Simulation summary

tetragonal Ga2RuHf2 (#127)
functional: DFT (r2SCAN)
resistivity times mean free path along worst axis: 49.6 ×10⁻¹⁶ Ω m²
spin polarisation of current: 47 %

hexagonal Hf4SiC2Sb (#187)
functional: DFT (r2SCAN)
resistivity times mean free path along worst axis: 20.6 ×10⁻¹⁶ Ω m²

monoclinic Ga2Au3Ag2 (#12)
functional: DFT (r2SCAN)
resistivity times mean free path along worst axis: 17.3 ×10⁻¹⁶ Ω m²

hexagonal In3Au2AgY3 (#189)
functional: DFT (r2SCAN)
resistivity times mean free path along worst axis: 60.7 ×10⁻¹⁶ Ω m²

monoclinic Pt2Rh5Ni2 (#12)
functional: DFT (r2SCAN)
resistivity times mean free path along worst axis: 9.60 ×10⁻¹⁶ Ω m²
spin polarisation of current: -24 %

Sr2Mg3Rh2 (C2/m)
functional: DFT (r2SCAN)
resistivity times mean free path along worst axis: 24.2 ×10⁻¹⁶ Ω m²

tetragonal IrRh2MgB (#123)
functional: DFT (r2SCAN)
resistivity times mean free path along worst axis: 11.5 ×10⁻¹⁶ Ω m²

YCr2Fe10 (Immm)
functional: DFT (r2SCAN)
resistivity times mean free path along worst axis: 28.1 ×10⁻¹⁶ Ω m²
spin polarisation of current: 42 %

tetragonal Ir2TiScCa (#119)
functional: DFT (r2SCAN)
resistivity times mean free path along worst axis: 25.9 ×10⁻¹⁶ Ω m²

tetragonal Ga2PdV (#123)
functional: DFT (r2SCAN)
resistivity times mean free path along worst axis: 24.3 ×10⁻¹⁶ Ω m²

ScAgSn (P-62m)
functional: DFT (r2SCAN)
resistivity times mean free path along worst axis: 91.7 ×10⁻¹⁶ Ω m²

orthorhombic ZnMg4Ba (#51)
functional: DFT (r2SCAN)
resistivity times mean free path along worst axis: 45.7 ×10⁻¹⁶ Ω m²

tetragonal MnTa5 (#123)
functional: DFT (r2SCAN)
resistivity times mean free path along worst axis: 17.0 ×10⁻¹⁶ Ω m²

tetragonal Sn4ZnMo (#140)
functional: DFT (r2SCAN)
resistivity times mean free path along worst axis: 26.3 ×10⁻¹⁶ Ω m²
spin polarisation of current: -25 %

orthorhombic WTl3O7 (#63)
functional: DFT (r2SCAN)
resistivity times mean free path along worst axis: 609 ×10⁻¹⁶ Ω m²

Sc8FeBi2 (Immm)
functional: DFT (r2SCAN)
resistivity times mean free path along worst axis: 41.9 ×10⁻¹⁶ Ω m²

trigonal Sn2Mg2CaBa (#164)
functional: DFT (r2SCAN)
resistivity times mean free path along worst axis: 84.9 ×10⁻¹⁶ Ω m²

hexagonal Mn4YB (#191)
functional: DFT (r2SCAN)
resistivity times mean free path along worst axis: 43.7 ×10⁻¹⁶ Ω m²
spin polarisation of current: 53 %

orthorhombic AuCu4Ge (#74)
functional: DFT (r2SCAN)
resistivity times mean free path along worst axis: 11.1 ×10⁻¹⁶ Ω m²

orthorhombic Al3Pd2Ti3 (#47)
functional: DFT (r2SCAN)
resistivity times mean free path along worst axis: 29.0 ×10⁻¹⁶ Ω m²

tetragonal Rh2Y5Te (#140)
functional: DFT (r2SCAN)
resistivity times mean free path along worst axis: 33.2 ×10⁻¹⁶ Ω m²

orthorhombic SnAgMgSc (#47)
functional: DFT (r2SCAN)
resistivity times mean free path along worst axis: 15.5 ×10⁻¹⁶ Ω m²

monoclinic Bi3Pt2Sr2 (#12)
functional: r2SCAN+rVV10
resistivity times mean free path along worst axis: 28.6 ×10⁻¹⁶ Ω m²

rhombohedral Zn4MgY3 (#166)
functional: DFT (r2SCAN)
resistivity times mean free path along worst axis: 23.1 ×10⁻¹⁶ Ω m²